B1 NaH, carriers: holes; PBEsol, with HSE06's band energies; hole mobility μh along the most favorable axis, calculated with full matrix elements: 15 cm²/(V s); hole mobility weighted by the density-of-states effective mass to the power 3/2: 210 cm²/(V s); hole momentum relaxation time: 12 fs; relative contribution of acoustic phonons to the hole resistivity: 65 %; hole DOS effective mass from the HSE06 band structure: 5.79 m_e
Lu3ZnC (#221); GGA-PBEsol; heat of formation: -0.29 eV/atom
Sc3Zr3OsBi2 (#189); r²SCAN; volume: 23.3 Å3/atom
SrMo2N2 (R-3m), element: Mo; a learned potential, harmonic, on a structure that the potential relaxed and DFT didn't; lowest Γ-point optical phonon frequency from a machine-learned potential (negative if imaginary): 63 cm-1; highest Γ-point phonon frequency without LO-TO splitting (machine-learning potential): 574 cm-1; lowest cell-doubling zone-boundary phonon frequency (MLIP, imaginary modes shown as negative): 24 cm-1; wavenumber of the largest imaginary mode from a machine-learned force field (written as negative, 0 if absent): 0 cm-1; highest phonon frequency from a machine-learned interatomic potential: 574 cm-1; MLIP-predicted mean phonon wavenumber: 290 cm-1
LuIr2BeB (#129); r²SCAN; volume: 13.6 Å3/atom
LuPt2Te6 (#164); r²SCAN; volume: 27.8 Å3/atom
Na4SrBi2 (#166); r2SCAN with spin-orbit coupling; electronic band gap (r2SCAN meta-GGA, SOC included): 0.12 eV; topological bandgap Eg from r2SCAN: 0.00 eV
LiF; r2SCAN+rVV10; crystallographic density Dx: 2.75 g cm⁻³; formation energy with respect to competing phases: -767 meV atom⁻¹; cohesive energy per atom: 4.46 eV/atom; vs observed: density = 2.64 g/cm³ (cubic, 298 K), cohesive energy = 849 kJ/mol (enthalpy of atomization)
AgNO3 (#161); r2SCAN+D4; magnetic moment: 0.00 Bohr magnetons per atom
LiICl4 (P4/n); r2SCAN, of the electrons alone; optical anisotropy Δn: 0.522; refraction index: 1.924
CaLa2S4 (#122); r²SCAN; heat of formation: -2.49 eV/atom
Li2FeInO4 (#6), transition: Néel; r2SCAN fit to orders, Monte Carlo; T_N (fit to magnetic configurations): 145 K
cubic KTaO3; r²SCAN; ion-clamped dielectric constant: 4.91; lowest Γ-point optical vibrational wavenumber: -20 cm-1; highest zone-centre phonon wavenumber with the longitudinal-optical (LO) correction: 798 cm-1; vs observed: electronic permittivity = 4.592
InSnSeBr (P4/nmm); r2SCAN, averaged at 300 K; mean hole effective mass mh*: 0.59 m_e
TlAuCl4 (#15); HSE; calculated band-gap energy: 2.33 eV
half-Heusler LaAuPb; r²SCAN; calculated band-gap energy: 0.00 eV
NaAl(SO4)2 (#148); r²SCAN; crystallographic density Dx: 2.88 g cm⁻³; formation energy with respect to competing phases: 21 meV atom⁻¹; cohesive energy per atom: 4.77 eV/atom; vs observed: NaAl(SO4)2 (phase not stated): density = 2.85 g/cm³
LaCoSn2 (#63), element: Co; r²SCAN; average Co 2p3/2 screening shift: -0.38 eV
NaSn2F5 (#2); r2SCAN+rVV10; crystallographic density Dx: 4.73 g cm⁻³; cohesive energy per atom: 4.15 eV/atom; vs observed: NaSn2F5 (tetragonal): density = 4.24 g/cm³ (293 K)
KCuO3 (#221); r²SCAN; heat of formation: -0.44 eV/atom
Ti3O4F4 (P-4m2); r²SCAN; magnetic moment: 0.00 Bohr magnetons per atom
YTaN2 (#194); r²SCAN; crystallographic density Dx: 10.26 g cm⁻³; formation energy with respect to competing phases: 24 meV atom⁻¹; cohesive energy per atom: 7.05 eV/atom; DOS(EF): 0.02 per eV per atom
C15 ScAl2; r²SCAN; volume: 18.0 Å3/atom
BiReO4 (#63); r²SCAN; photon-energy span of the optically clear window above the lowest-lying plasmon mode: 0.98 eV; energy width of the hyperbolic regime: 0.91 eV; C*: 25; CIELAB L*: 67; a* value: 3; CIE b*: 25